Relaxed structures from a DFT study of HCl adsorbed on Si-terminated NiSi2(111) precovered with 10.4 Si per nm²

They can include metastable forms and reference structures, such as a clean host or a free molecule. Learned potentials proposed many of the starting structures, and made any amorphous part.

A slab (ClHNi36Si84), relaxed in rev-vdW-DF2 with the first 54 atoms held:
122
Lattice="11.5344 0 0 -5.7672 9.9891 0 0 0 27.5" pbc="T T F"
Si 0 2.22 6
Si 3.845 2.22 6
Si 7.69 2.22 6
Si -1.922 5.55 6
Si 1.922 5.55 6
Si 5.767 5.55 6
Si -3.845 8.879 6
Si 0 8.879 6
Si 3.845 8.879 6
Ni 1.922 1.11 6.785
Ni 5.767 1.11 6.785
Ni 9.612 1.11 6.785
Ni 0 4.44 6.785
Ni 3.845 4.44 6.785
Ni 7.69 4.44 6.785
Ni -1.922 7.769 6.785
Ni 1.922 7.769 6.785
Ni 5.767 7.769 6.785
Si 0 0 7.57
Si 3.845 0 7.57
Si 7.69 0 7.57
Si -1.922 3.33 7.57
Si 1.922 3.33 7.57
Si 5.767 3.33 7.57
Si -3.845 6.659 7.57
Si 0 6.659 7.57
Si 3.845 6.659 7.57
Si 1.922 1.11 9.139
Si 5.767 1.11 9.139
Si 9.612 1.11 9.139
Si 0 4.44 9.139
Si 3.845 4.44 9.139
Si 7.69 4.44 9.139
Si -1.922 7.769 9.139
Si 1.922 7.769 9.139
Si 5.767 7.769 9.139
Ni 0 0 9.924
Ni 3.845 0 9.924
Ni 7.69 0 9.924
Ni -1.922 3.33 9.924
Ni 1.922 3.33 9.924
Ni 5.767 3.33 9.924
Ni -3.845 6.659 9.924
Ni 0 6.659 9.924
Ni 3.845 6.659 9.924
Si 0 2.22 10.709
Si 3.845 2.22 10.709
Si 7.69 2.22 10.709
Si -1.922 5.55 10.709
Si 1.922 5.55 10.709
Si 5.767 5.55 10.709
Si -3.845 8.879 10.709
Si 0 8.879 10.709
Si 3.845 8.879 10.709
Si 0.031 -0.001 12.281
Si 7.721 -0.001 12.281
Si -1.894 3.303 12.282
Si 1.951 3.302 12.282
Si 5.795 3.302 12.282
Si -3.817 6.63 12.279
Si 0.028 6.631 12.279
Si 3.873 6.631 12.278
Si -1.892 9.986 12.28
Ni 1.952 5.513 13.049
Ni 5.795 5.513 13.049
Ni -3.814 8.858 13.024
Ni 0.031 8.859 13.025
Ni 3.876 8.858 13.024
Ni 0.029 2.216 13.087
Ni 3.873 2.212 13.084
Ni 7.718 2.216 13.088
Ni -1.894 5.515 13.051
Si 1.953 1.084 13.836
Si 5.798 1.084 13.836
Si 9.643 1.083 13.834
Si -1.892 7.749 13.792
Si 1.953 7.747 13.788
Si 5.798 7.747 13.788
Si 0.031 4.428 13.869
Si 3.875 4.423 13.865
Si 7.72 4.429 13.87
Si -1.877 5.465 15.43
Si 1.971 5.463 15.426
Si 5.809 5.462 15.426
Si -3.797 8.863 15.385
Si 0.051 8.863 15.385
Si 3.894 8.863 15.385
Si 0.054 2.205 15.481
Si 3.895 2.199 15.479
Si 7.737 2.205 15.481
Ni 1.974 1.037 16.13
Ni 5.821 1.037 16.131
Ni 9.665 1.039 16.126
Ni -1.874 7.689 16.07
Ni 1.971 7.685 16.063
Ni 5.816 7.685 16.064
Ni 0.05 4.426 16.216
Ni 3.89 4.413 16.209
Ni 7.731 4.426 16.216
Si -3.8 6.678 16.923
Si 0.051 6.678 16.923
Si 3.893 6.666 16.909
Si 0.049 0.004 16.971
Si 3.896 0.004 16.975
Si 7.744 0.004 16.971
Si 1.97 3.215 16.995
Si 5.815 3.216 16.995
Si 9.66 3.214 16.971
Si -1.87 8.143 18.416
Si 1.979 8.152 18.416
Si 5.816 8.152 18.417
Si 0.084 4.891 18.707
Si 3.897 4.871 18.692
Si 7.709 4.893 18.707
Si 1.981 3.598 19.343
Si 5.809 3.598 19.343
Si -1.873 3.67 19.292
Si -3.797 7.188 19.431
Si 0.058 7.187 19.429
Si 3.898 7.17 19.41
H 9.645 1.736 20.268
Cl 9.631 0.456 20.749

A slab (ClHNi36Si84), relaxed in rev-vdW-DF2 with the first 54 atoms held:
122
Lattice="11.5344 0 0 -5.7672 9.9891 0 0 0 27.5" pbc="T T F"
Si 0 2.22 6
Si 3.845 2.22 6
Si 7.69 2.22 6
Si -1.922 5.55 6
Si 1.922 5.55 6
Si 5.767 5.55 6
Si -3.845 8.879 6
Si 0 8.879 6
Si 3.845 8.879 6
Ni 1.922 1.11 6.785
Ni 5.767 1.11 6.785
Ni 9.612 1.11 6.785
Ni 0 4.44 6.785
Ni 3.845 4.44 6.785
Ni 7.69 4.44 6.785
Ni -1.922 7.769 6.785
Ni 1.922 7.769 6.785
Ni 5.767 7.769 6.785
Si 0 0 7.57
Si 3.845 0 7.57
Si 7.69 0 7.57
Si -1.922 3.33 7.57
Si 1.922 3.33 7.57
Si 5.767 3.33 7.57
Si -3.845 6.659 7.57
Si 0 6.659 7.57
Si 3.845 6.659 7.57
Si 1.922 1.11 9.139
Si 5.767 1.11 9.139
Si 9.612 1.11 9.139
Si 0 4.44 9.139
Si 3.845 4.44 9.139
Si 7.69 4.44 9.139
Si -1.922 7.769 9.139
Si 1.922 7.769 9.139
Si 5.767 7.769 9.139
Ni 0 0 9.924
Ni 3.845 0 9.924
Ni 7.69 0 9.924
Ni -1.922 3.33 9.924
Ni 1.922 3.33 9.924
Ni 5.767 3.33 9.924
Ni -3.845 6.659 9.924
Ni 0 6.659 9.924
Ni 3.845 6.659 9.924
Si 0 2.22 10.709
Si 3.845 2.22 10.709
Si 7.69 2.22 10.709
Si -1.922 5.55 10.709
Si 1.922 5.55 10.709
Si 5.767 5.55 10.709
Si -3.845 8.879 10.709
Si 0 8.879 10.709
Si 3.845 8.879 10.709
Si 3.876 -0.001 12.281
Si 7.72 -0.001 12.281
Si -1.894 3.302 12.282
Si 1.95 3.302 12.282
Si 5.795 3.303 12.282
Si -3.817 6.63 12.279
Si 0.028 6.63 12.278
Si 3.873 6.63 12.279
Si -5.737 9.986 12.28
Ni -1.893 5.513 13.049
Ni 1.95 5.513 13.049
Ni -3.814 8.859 13.025
Ni 0.031 8.858 13.024
Ni 3.876 8.858 13.024
Ni 0.028 2.212 13.084
Ni 3.873 2.216 13.088
Ni 7.719 2.216 13.087
Ni 5.796 5.515 13.051
Si 1.953 1.084 13.836
Si 5.798 1.083 13.834
Si 9.643 1.083 13.836
Si -1.892 7.747 13.788
Si 1.953 7.747 13.788
Si 5.798 7.749 13.792
Si 0.03 4.423 13.865
Si 3.875 4.428 13.87
Si 7.721 4.428 13.869
Si -1.874 5.462 15.425
Si 1.964 5.462 15.426
Si 5.812 5.465 15.43
Si -3.794 8.863 15.385
Si 0.049 8.863 15.385
Si 3.893 8.863 15.385
Si 0.05 2.199 15.479
Si 3.893 2.204 15.481
Si 7.743 2.204 15.481
Ni 1.976 1.037 16.131
Ni 5.82 1.038 16.126
Ni 9.664 1.036 16.13
Ni -1.874 7.685 16.063
Ni 1.971 7.685 16.064
Ni 5.816 7.688 16.07
Ni 0.045 4.412 16.209
Ni 3.886 4.426 16.216
Ni 7.739 4.426 16.216
Si -3.794 6.678 16.923
Si 0.048 6.665 16.909
Si 3.89 6.678 16.923
Si 0.051 0.004 16.975
Si 3.899 0.003 16.971
Si 7.738 0.003 16.972
Si 1.97 3.216 16.995
Si 5.815 3.214 16.971
Si 9.659 3.215 16.995
Si 5.819 8.143 18.416
Si -1.867 8.151 18.416
Si 1.971 8.152 18.417
Si 0.052 4.87 18.693
Si 3.864 4.892 18.707
Si 7.773 4.89 18.707
Si -1.864 3.597 19.343
Si 1.965 3.598 19.343
Si 5.817 3.669 19.293
Si -3.787 7.186 19.43
Si 0.052 7.169 19.41
Si 3.892 7.188 19.431
H 5.791 1.731 20.272
Cl 5.769 0.452 20.753

A slab (ClHNi36Si84), relaxed in rev-vdW-DF2 with the first 54 atoms held:
122
Lattice="11.5344 0 0 -5.7672 9.9891 0 0 0 27.5" pbc="T T F"
Si 0 2.22 6
Si 3.845 2.22 6
Si 7.69 2.22 6
Si -1.922 5.55 6
Si 1.922 5.55 6
Si 5.767 5.55 6
Si -3.845 8.879 6
Si 0 8.879 6
Si 3.845 8.879 6
Ni 1.922 1.11 6.785
Ni 5.767 1.11 6.785
Ni 9.612 1.11 6.785
Ni 0 4.44 6.785
Ni 3.845 4.44 6.785
Ni 7.69 4.44 6.785
Ni -1.922 7.769 6.785
Ni 1.922 7.769 6.785
Ni 5.767 7.769 6.785
Si 0 0 7.57
Si 3.845 0 7.57
Si 7.69 0 7.57
Si -1.922 3.33 7.57
Si 1.922 3.33 7.57
Si 5.767 3.33 7.57
Si -3.845 6.659 7.57
Si 0 6.659 7.57
Si 3.845 6.659 7.57
Si 1.922 1.11 9.139
Si 5.767 1.11 9.139
Si 9.612 1.11 9.139
Si 0 4.44 9.139
Si 3.845 4.44 9.139
Si 7.69 4.44 9.139
Si -1.922 7.769 9.139
Si 1.922 7.769 9.139
Si 5.767 7.769 9.139
Ni 0 0 9.924
Ni 3.845 0 9.924
Ni 7.69 0 9.924
Ni -1.922 3.33 9.924
Ni 1.922 3.33 9.924
Ni 5.767 3.33 9.924
Ni -3.845 6.659 9.924
Ni 0 6.659 9.924
Ni 3.845 6.659 9.924
Si 0 2.22 10.709
Si 3.845 2.22 10.709
Si 7.69 2.22 10.709
Si -1.922 5.55 10.709
Si 1.922 5.55 10.709
Si 5.767 5.55 10.709
Si -3.845 8.879 10.709
Si 0 8.879 10.709
Si 3.845 8.879 10.709
Si 0.031 0 12.281
Si 7.721 0 12.281
Si -1.894 3.303 12.282
Si 1.951 3.303 12.282
Si 5.795 3.302 12.282
Si -3.817 6.631 12.279
Si 0.028 6.631 12.278
Si 3.873 6.632 12.279
Si -1.891 9.987 12.28
Ni 1.951 5.514 13.048
Ni 5.796 5.514 13.048
Ni -3.813 8.858 13.025
Ni 0.031 8.859 13.025
Ni 3.876 8.86 13.024
Ni 0.029 2.216 13.087
Ni 3.873 2.213 13.086
Ni 7.718 2.216 13.088
Ni -1.894 5.515 13.05
Si 1.953 1.084 13.837
Si 5.798 1.085 13.837
Si 9.643 1.085 13.837
Si -1.892 7.749 13.792
Si 1.953 7.748 13.788
Si 5.797 7.748 13.788
Si 0.03 4.428 13.871
Si 3.875 4.425 13.867
Si 7.72 4.428 13.871
Si -1.878 5.464 15.43
Si 1.968 5.463 15.425
Si 5.81 5.462 15.426
Si -3.797 8.863 15.385
Si 0.05 8.864 15.385
Si 3.894 8.867 15.384
Si 0.05 2.205 15.483
Si 3.894 2.2 15.481
Si 7.739 2.205 15.483
Ni 1.973 1.037 16.131
Ni 5.82 1.037 16.131
Ni 9.664 1.042 16.131
Ni -1.874 7.689 16.07
Ni 1.972 7.688 16.064
Ni 5.814 7.687 16.064
Ni 0.047 4.424 16.219
Ni 3.89 4.415 16.212
Ni 7.733 4.423 16.219
Si -3.801 6.677 16.922
Si 0.05 6.678 16.923
Si 3.892 6.667 16.91
Si 0.048 0.004 16.974
Si 3.895 0.003 16.973
Si 7.743 0.004 16.974
Si 1.968 3.214 16.997
Si 5.815 3.215 16.996
Si 9.659 3.217 16.996
Si -1.871 8.143 18.416
Si 1.978 8.144 18.412
Si 5.815 8.143 18.412
Si 0.06 4.884 18.701
Si 3.894 4.86 18.687
Si 7.729 4.884 18.702
Si -1.874 3.638 19.331
Si 1.97 3.603 19.341
Si 5.816 3.603 19.341
Si -3.796 7.18 19.427
Si 0.055 7.181 19.428
Si 3.897 7.156 19.413
Cl 9.69 0.515 21.031
H 3.927 9.335 21.597
